First-principles data

Q: What does r²SCAN+D3(BJ) give for CdPt₅Pd₂ (space group I4/mmm, #139)?
A: The volume per atom is 15.3 Å^3/atom.

Q: What does PBEsol give for YSc₃Sb₃Te (space group Immm, #71) (Immm ordered phase, 50% dissimilar pairs)?
A: The volume per atom is 25.6 Å^3/atom.

Q: What does r2SCAN give for CaSeO₃ (space group P2₁/c, #14) (-1.5% isotropic strain within the (010) plane)?
A: The volume per atom is 13.9 Å^3/atom.

Q: What does MACE-MPA-0 (machine-learned potential) give for InS₂ (space group P3̄m1, #164)?
A: The volume per atom is 22.1 Å^3/atom.

Task: estimate the LDA result for SnSSe (space group P6₃mc, #186) (remark: doubtful: it relaxed to a cell whose proportions differ from the given one's by over 8%).
Answer: volume per atom 22.8 Å^3/atom

Task: estimate the PBEsol result for Ga₇P₂N₄Sb (space group R3m, #160).
Answer: volume per atom 15.7 Å^3/atom

Q: What does PBEsol give for Rh₃Cu₅ (space group I4̄m2, #119)?
A: The volume per atom is 12.3 Å^3/atom.

Q: What does PET-OMAD-S (machine-learned potential) give for Au₂In₂Sb (space group P3m1, #156) (at a pressure of 2 GPa)?
A: The volume per atom is 23.1 Å^3/atom.

Q: What does MACE-MPA-0 (machine-learned potential) give for Li₇Mn₅O₁₂ (space group P2/m, #10) (-2% isotropic strain within the (100) plane)?
A: The volume per atom is 8.9 Å^3/atom.

Task: estimate the HSE06 result for InGa₂BN₄ (space group R3m, #160).
Answer: volume per atom 11.0 Å^3/atom

Q: What does optPBE-vdW give for Sc₄CoPd₂Zn (space group R3̄m, #166)?
A: The volume per atom is 17.7 Å^3/atom.

Task: estimate the SevenNet-0 (machine-learned potential) result for TaNb₄MoC₃ (space group Cm, #8).
Answer: volume per atom 14.1 Å^3/atom